DFT results

62.9SnO2–25.8Ga2O3–11.3HfO2 glass (mol%) | r2SCAN meta-GGA (remark: a learned potential made the glass) | static dielectric constant ε0 13.9
42.9B2O3–31.4MgO–25.7SiO2 glass (mol%) | r2SCAN meta-GGA (remark: a learned potential made the glass) | static dielectric constant ε0 4.71
Si0.81Al0.1Ca0.09O1.07N0.527 glass | r2SCAN meta-GGA (remark: a learned potential made the glass) | static dielectric constant ε0 7.43
Si33H26N23C18 glass (2.713 g/cm3) | r2SCAN meta-GGA (remark: a learned potential made the glass) | static dielectric constant ε0 8.54
85.2Al2O3–14.8SrO glass (mol%) | r2SCAN meta-GGA (remark: a learned potential made the glass) | static dielectric constant ε0 9.29
Al0.73La0.27O0.879N0.414 glass | r2SCAN meta-GGA (remark: a learned potential made the glass) | static dielectric constant ε0 16.2
Al0.37Hf0.35La0.28O0.686N0.659 glass | r2SCAN meta-GGA (remark: a learned potential made the glass) | static dielectric constant ε0 18.5
20.7Al2O3–33.3CaO–33.3SiO2–12.7B2O3 glass (mol%) | r2SCAN meta-GGA (remark: a learned potential made the glass) | static dielectric constant ε0 7.32
amorphous As27Se73 | r2SCAN meta-GGA (remark: a learned potential made the glass) | static dielectric constant ε0 10.2
Ge25As14Se43Te18 glass | r2SCAN meta-GGA (remark: a learned potential made the glass) | static dielectric constant ε0 12.5
71HfO2–29Nb2O5 glass (mol%) | r2SCAN meta-GGA (remark: a learned potential made the glass) | static dielectric constant ε0 22.1
Si0.88Ba0.12O1.02N0.574 glass | r2SCAN meta-GGA (remark: a learned potential made the glass) | static dielectric constant ε0 7.18